First-principles data

Within r²SCAN, diffusion of C along the Σ9 (221)[1$\bar{1}$0] symmetric tilt grain boundary of fcc Ag (remark: this method missed its lab check) is found to have an energy of the substitutional C above the most stable state of C there of 0.49 eV and an energy of the interstitial C above the most stable state of C there of 0.00 eV.
Within RPBE, C diffusion along the Σ27 (115)[1-10] symmetric tilt grain boundary in fcc Cu (remark: the same calculation in r2SCAN missed its lab check) is found to have an energy of the substitutional C above the most stable state of C there of 0.73 eV and an energy of the interstitial C above the most stable state of C there of 0.00 eV.